GeSn3Si2N8 [Pm, monoclinic] / r²SCAN (remark: doubtful: it includes the strain energy of another functional's geometry) / energy of mixing from GeSi5N8 and GeSn5N8 in the Pm structure 71.92 meV/atom